Computed values

compound	space group	method	bulk modulus [GPa]
FePdNi6	P4/mmm	r2SCAN meta-GGA	207